Calculated properties

According to r2SCAN meta-GGA, NiAuGa in #63 has a real dielectric function ε1(633 nm) of -3.9 and an ε″(633 nm) of 14.